Computed values

Task: estimate the HISS result for tetragonal OsIn3 in P42/mnm.
Answer: calculated minimum direct band gap 1.400 eV

Task: estimate the PBEsol result for monoclinic TlHfS2Cl in P21/m.
Answer: VRH shear modulus G 12.23 GPa, E_VRH 32.18 GPa, polycrystalline Poisson's ratio ν (Hill average) 0.316, v_L (polycrystal) 2.689 km s⁻¹ and isotropic aggregate V_S 1.395 km s⁻¹

Q: What does PBEsol give for TaSiAs in P4/nmm?
A: The density of electronic states g(E) within roughly 0.2 eV on either side of the Fermi level is 0.236 states/eV per atom, the VRH shear modulus G is 110.3 GPa, the E_VRH is 273.4 GPa, the elastic stiffness constant C11 is 296.2 GPa, the elastic stiffness constant C12 is 119.2 GPa and the elastic stiffness constant C13 is 96.54 GPa.

Task: estimate the PET-OMat-S+D3(BJ) (machine-learned potential) result for monoclinic YScIn2N4 in C2/m.
Answer: B_0 170 GPa

Q: What does r2SCAN give for Hf2Ti2O in P-3m1 (on the lattice of Hf2Zr2O) (remark: without LO-TO splitting)?
A: The highest-frequency Γ mode without LO–TO splitting is 361 cm-1.

Q: What does MACE-MPA-0 (machine-learned potential) give for orthorhombic Rb3CuI2 in Immm ((001)-plane biaxial strain: +1.5%)?
A: The atomic volume is 49.6 Å^3/atom.

Task: estimate the r²SCAN+D3(BJ) result for monoclinic Ca2Hf3O8 in C2/m.
Answer: electron effective mass m* 0.97 m_e

Q: What does WC give for Ti2PdNi3Al2 in P-4m2?
A: The formation energy from the elements is -0.67 eV/atom.